Computed values

amorphous In-Ga-Zn-O (In:Ga:Zn = 1:3:2), O atom (bonded to 2 Ga and 2 Zn; 2.98 Å from the defect) at an O vacancy holding one H (charge -1; as H on metal; the missing O was bonded to 1 In and 3 Ga; nearest metals Ga at 1.8 Å, Ga at 2.2 Å, In at 2.2 Å, Ga at 2.4 Å and Ga at 3.0 Å) | LAK on r²SCAN geometries (remark: such values missed their lab check; a learned potential made the glass; metals trap two of the electrons, and in HSE06 such forms are almost never as stable as charge +1; includes a lasting rearrangement of the glass) | quadrupole coupling C_Q of ¹⁷O 3.73 MHz
a-In-Zn-O (cation ratio In:Zn = 1:1), O atom (bonded to 1 In and 3 Zn; 3.00 Å from the defect) at an O vacancy (charge 0; the missing O was bonded to 1 In and 3 Zn; nearest metals Zn at 1.5 Å, Zn at 1.7 Å, Zn at 1.7 Å, Zn at 2.7 Å and In at 3.0 Å) | HSE06 on r²SCAN geometries (remark: such values missed their lab check; a learned potential made the glass; it may ionize in a larger cell; includes a lasting rearrangement of the glass) | quadrupole coupling C_Q of ¹⁷O 2.40 MHz